DFT results

Formula, Space group, Case, Method, Remark, Result, observed
SrNiHf2O6, "C2/m, No. 12", -, r²SCAN+U, -, mean atomic volume 12.8 Å^3/atom, -
zinc-blende copper(I) chloride, "F-43m, No. 216", -, SCAN, -, E_f -0.54 eV atom⁻¹, "formation enthalpy = -134.7 kJ/mol (zincblende, 298 K)"
Tm4B3C4 (11-1), "P-1, No. 2", -, DFT (r2SCAN), -, electron work function 3.07 eV, -
BeSn2N2, "P212121, No. 19", -, DFT (r2SCAN), -, ρ 5.85 g/cm3; signed distance to the hull of all other phases (positive above) 116 meV per atom; crystal binding energy relative to isolated atoms 4.27 eV atom⁻¹; density of states at the Fermi level 0.02 per eV per atom, -
CaFeIrSi2, I-4m2, (001) surface, DFT (r2SCAN), -, surface energy σ 1.38 J/m^2, -
TiSn2, "Fddd, No. 70", -, DFT (r2SCAN), -, E_f -0.21 eV atom⁻¹, -
KLi2BaNb2As4, "P-4m2, No. 115", -, DFT (r2SCAN), -, shear elastic modulus 19 GPa; elastic modulus 48 GPa, -
VCrRu2, "Fm-3m, No. 225", -, DFT (r2SCAN), the magnetic order is undecided, maximum local moment m_max 2.68 Bohr magnetons; spontaneous magnetization 0.00 T; absolute spin polarisation at the Fermi level 0.00 %; energy advantage of parallel spin alignment over the best alternative arrangement -1 meV per magnetic atom, -
Sr2Fe3PoO6, I-42m, -, hybrid DFT (HSE06), -, computed band gap 2.03 eV, -
ZrVO3, Pnma, -, r²SCAN+U, -, computed band gap 1.55 eV, -
BaDyFe4O7, "P1, No. 1", -, r²SCAN+U+rVV10, -, shear elastic modulus 35 GPa; elastic modulus 95 GPa, -
Ba21Bi8Br18, Fm-3m, -, DFT (r2SCAN), -, computed band gap 1.29 eV, -